First-principles data

According to hybrid DFT (HSE06), Ti substituting for V in HfVGa [Imma] (1 in 12) has a D(E) averaged from about 0.4 eV below to about 0.4 eV above EF of 0.688 states/eV per atom. According to hybrid DFT (HSE06), substitutional Lu on the Mn site (Lu_Mn) in CrB-type manganese monoboride (25% Lu substitution) has a D(E) averaged from about 0.4 eV below to about 0.4 eV above EF of 0.268 states/eV per atom, a near-EF spin polarization of -18.18 %, a total spin magnetic moment of the cell of 11.46 Bohr magnetons and a maximum local spin moment of 4.044 Bohr magnetons. According to DFT (PBEsol), Cu2SiSe3 [Imm2, #44] has a D(E) averaged from about 0.4 eV below to about 0.4 eV above EF of 0.149 states/eV per atom. At the r2SCAN+D3(BJ) level, substitutional Ga on the Zr site (Ga_Zr) in 1T-zirconium ditelluride (25% Ga substitution) shows a D(E) averaged from about 0.4 eV below to about 0.4 eV above EF of 0.393 states/eV per atom. According to HSEsol+SOC, AgCa2TeO6 [P1, #1] has a D(E) averaged from about 0.4 eV below to about 0.4 eV above EF of 0.228 states/eV per atom. At the BLYP level, substitutional W on the Ir site (W_Ir) (site 1 of 2) in Ta-Ir compound TaIr [Pmma, #51] (substitution level 1/12) shows a D(E) averaged from about 0.4 eV below to about 0.4 eV above EF of 0.788 states/eV per atom. At the N12 level, substitutional Ga on the Cu site (Ga_Cu) (site 2 of 2) in permingeatite (Cu3SbSe4) (substitution level 1/12) shows a D(E) averaged from about 0.4 eV below to about 0.4 eV above EF of 0.400 states/eV per atom. According to r2SCAN+rVV10, a neutral C self-interstitial (C_i) in ZrNb4CrC6 (zirconium niobium chromium carbide) [P2/m, #10] (24 atoms per supercell) (remark: not the ground state) has a D(E) averaged from about 0.4 eV below to about 0.4 eV above EF of 0.352 states/eV per atom, a near-EF spin polarization of 8.91 %, a total spin magnetic moment of the cell of 3.821 Bohr magnetons and a maximum local spin moment of 1.835 Bohr magnetons. According to hybrid DFT (HSE06), a neutral C interstitial in TiTaCu [P4/nmm] (24-atom cell) has a D(E) averaged from about 0.4 eV below to about 0.4 eV above EF of 0.633 states/eV per atom. According to r2SCAN+D3(BJ)-ATM, the La-Pd-Ag compound La3Pd2Ag [R-3c, #167] has a D(E) averaged from about 0.4 eV below to about 0.4 eV above EF of 0.858 states/eV per atom. At the DFT (r2SCAN) level, substitutional In on the W site (In_W) (site 2 of 2) in tungsten mononitride [P63mc, #186] (substitution level 1/16) shows a D(E) averaged from about 0.4 eV below to about 0.4 eV above EF of 0.379 states/eV per atom. At the DFT (r2SCAN) level, substitutional Ir on the Pb site (Ir_Pb) in lead dioxide [Pnma, #62] (substitution level 1/8) shows a D(E) averaged from about 0.4 eV below to about 0.4 eV above EF of 0.091 states/eV per atom. At the DFT (r2SCAN) level, a neutral Hf vacancy defect (Vac_Hf) in HfPt2Si2 (hafnium platinum silicide) [I4/mmm, #139] (25 atoms per supercell) shows a D(E) averaged from about 0.4 eV below to about 0.4 eV above EF of 0.501 states/eV per atom. At the TM level, the Ti-Sn compound Ti5Sn3 [P63/mcm, #193] shows a D(E) averaged from about 0.4 eV below to about 0.4 eV above EF of 0.907 states/eV per atom. At the DFT (r2SCAN) level, MoGe2 [Pnma] shows a D(E) averaged from about 0.4 eV below to about 0.4 eV above EF of 0.141 states/eV per atom. According to DFT (PBEsol), Pt substituting for Ni (11-fold site) in Ni5Si2 [P2/m] (1 in 20) has a D(E) averaged from about 0.4 eV below to about 0.4 eV above EF of 0.603 states/eV per atom. According to DFT (r2SCAN), substitutional In on the Ge site (In_Ge) (next to 2 Ge, 2 Ta and 7 V) in Ta3V7Ge6 (tantalum vanadium germanide) [P-62m, #189] (substitution level 1/12) has a D(E) averaged from about 0.4 eV below to about 0.4 eV above EF of 0.621 states/eV per atom. According to DFT (r2SCAN), Y2Cu2Te (yttrium copper telluride) [P-6m2, #187] has a D(E) averaged from about 0.4 eV below to about 0.4 eV above EF of 0.612 states/eV per atom. According to MVS, substitutional Ga on the Si site (Ga_Si) in Pd3Pt3Ge2Si [P-6, #174] (25% Ga substitution) has a D(E) averaged from about 0.4 eV below to about 0.4 eV above EF of 0.241 states/eV per atom. At the optB88-vdW level, Ta3Si [I-4] shows a D(E) averaged from about 0.4 eV below to about 0.4 eV above EF of 0.672 states/eV per atom. According to vdW-DF2, a neutral H interstitial (H_i) in Ba2ScPbO6 (barium scandium lead oxide) [Fm-3m, #225] (40 atoms per supercell) (remark: doubtful: the average over energy may be far from the value at the Fermi level itself, and can even change the other way) has a D(E) averaged from about 0.4 eV below to about 0.4 eV above EF of 0.749 states/eV per atom. According to DFT (r2SCAN), Zr substituting for Y (20-fold site) in Y3Ag2Al7 [R-3m] (8.33% Zr) has a D(E) averaged from about 0.4 eV below to about 0.4 eV above EF of 0.331 states/eV per atom. At the MS1 level, substitutional Zn on the Cu site (Zn_Cu) (site 2 of 4) in Pd-Cu compound PdCu4 [P42/m, #84] (substitution level 1/32) shows a D(E) averaged from about 0.4 eV below to about 0.4 eV above EF of 0.315 states/eV per atom. At the HISS level, substitutional Cd on the Sn site (Cd_Sn) (site 1 of 3) in Ba-Pt-Ag-Sn compound Ba2Pt3AgSn4 [P-4m2, #115] (substitution level 1/16) shows a D(E) averaged from about 0.4 eV below to about 0.4 eV above EF of 0.406 states/eV per atom. At the r2SCAN+D3(BJ)-ATM level, SnTeS [P42mc] shows a D(E) averaged from about 0.4 eV below to about 0.4 eV above EF of 0.216 states/eV per atom. At the SG4 level, the Ag-Sn compound Ag3Sn [Cmcm, #63] (remark: doubtful) shows a D(E) averaged from about 0.4 eV below to about 0.4 eV above EF of 0.304 states/eV per atom. At the MS-B86bl level, the Zr-Mo-Cu compound Zr2MoCu [Fm-3m, #225] shows a D(E) averaged from about 0.4 eV below to about 0.4 eV above EF of 0.711 states/eV per atom. At the DFT (PBEsol) level, substitutional Al on the Si site (Al_Si) in scandium monosilicide [Pnma, #62] (substitution level 1/16) shows a D(E) averaged from about 0.4 eV below to about 0.4 eV above EF of 0.536 states/eV per atom. According to DFT (r2SCAN), Si substituting for B (site 3 of 4) in Al4B4N7P [Pm] (12.5% Si) (remark: doubtful: the k-mesh, or the interpolation on it, may be too coarse) has a D(E) averaged from about 0.4 eV below to about 0.4 eV above EF of 0.022 states/eV per atom. At the BLYP level, A15 SnTa3 shows a D(E) averaged from about 0.4 eV below to about 0.4 eV above EF of 1.023 states/eV per atom. At the GFN1-xTB (tight binding) level, a neutral C-on-Ge antisite defect (C_Ge) (site 3 of 6) in Ge6Si5C3 [Cm, #8] (28 atoms per supercell) shows a D(E) averaged from about 0.4 eV below to about 0.4 eV above EF of 0.090 states/eV per atom. At the HSE06+D3(BJ) level, As substituting for Se (site 4 of 4) in NbMoS2Se2 [Pm] (1 in 8) (remark: doubtful: this method may have relaxed the cell to another structure than the given one) shows a D(E) averaged from about 0.4 eV below to about 0.4 eV above EF of 0.258 states/eV per atom.